Crystal & Symmetry & System & Method & Remark & Result \\
\hline
amorphous SiO$_{2}$ capped with amorphous HfO$_{2}$ (model no. 2) & - & Hf atom (bonded to 6 O at 1.92 to 2.39 Å; 0.7 Å into the amorphous HfO2 from the interface) in a stack & HSE06 ΔSCF & atoms' shifts narrowly missed their lab check; one small model of the interface; the frozen core made Hf's shifts 21% too large in test molecules & Hf 4f CLS vs. mean BE inside a-HfO$_{2}$ 0.06 eV \\
monoclinic HfO2 & P21/c & interstitial O, charge +2, atom: Hf with 8 O at 2.04 to 2.27 Å, 2.3 Å from the defect & r2SCAN ΔSCF & such values missed their lab check, which had only other elements; the frozen core may make Hf's shifts 10 to 20% too large & Hf 4f binding energy shift with respect to the pristine bulk 0.75 eV; initial-state component of the hafnium 4f XPS chemical shift, referenced to the defect-free host 0.77 eV; final-state contribution to the Hf 4f core-level shift relative to the perfect crystal -0.02 eV \\
(010)-oriented monoclinic HfO$_{2}$ between two (001)-oriented TiN electrodes with O added at an areal density of 7.5 nm⁻² & - & Hf atom (bonded to 1 F at 2.02 Å and 5 O at 2.02 to 2.19 Å; bonded to the added F; 3.1 Å into the monoclinic HfO2(010) from the electrode's outer plane) at F on O's site (1.6 Å into the monoclinic HfO2(010) from the electrode's outer plane) in a stack & PBEsol ΔSCF on r2SCAN geometries & atoms' shifts narrowly missed their lab check; one small model of the interface; the shift's zero is unsure by a few tenths of an eV; the frozen core made Hf's shifts 21% too large in test molecules & binding-energy shift of the Hf 4f photoelectron line from its mean position in defect-free m-HfO$_{2}$(010) at 3–5.5 Å from the metal 0.23 eV; initial-state part of the Hf 4f XPS chemical shift, measured from the mean line position 3–5.5 Å away from the metal in (010)-oriented monoclinic HfO$_{2}$ with the defect absent 0.20 eV; Hf 4f core-level shift due to final-state effects, taking as reference the mean line 3 to 5.5 Å from the metal in the defect-free monoclinic HfO$_{2}$(010) film 0.03 eV \\
hafnium zirconate & #7 & interstitial N atom, polar orthorhombic phase, Hf and Zr in alternate (001) planes, charge -1, on the O site with 2 Zr at 2.04 to 2.16 Å and 1 Hf at 2.13 Å, atom: Hf with 7 O at 2.04 to 2.87 Å and 1 N at 2.15 Å, 2.2 Å from the defect & PBEsol ΔSCF on r2SCAN geometries & such values missed their lab check, which had only other elements; the frozen core may make Hf's shifts 10 to 20% too large & Hf 4f binding energy shift with respect to the pristine bulk -0.37 eV \\
HfO$_{2}$ on Al$_{2}$O$_{3}$ (both amorphous) & - & Hf atom (bonded to 5 O at 1.94 to 2.13 Å; 4.3 Å into the amorphous HfO2 from the interface) in a stack & HSE06 ΔSCF & atoms' shifts narrowly missed their lab check; one small model of the interface; the frozen core made Hf's shifts 21% too large in test molecules & Hf 4f CLS vs. mean BE inside a-HfO$_{2}$ 0.00 eV \\
orthorhombic Hf$_{0.5}$Zr$_{0.5}$O$_{2}$(100) slab supported on non-crystalline SiO$_{2}$ & - & Hf atom (bonded to 7 O at 1.94 to 2.31 Å; 3.8 Å from the defect's centre; 1.4 Å into the orthorhombic Hf0.5Zr0.5O2 from the interface) at interstitial H (charge +1; 1.4 Å into the amorphous SiO2 from the interface) in a stack & HSE06 ΔSCF & atoms' shifts narrowly missed their lab check; one small model of the interface; the alloy is an ordered stand-in; the frozen core made Hf's shifts 21% too large in test molecules & core-level Hf 4f binding-energy shift (relative to the mean line inside the orthorhombic Hf0.5Zr0.5O2 without the defect) 0.16 eV \\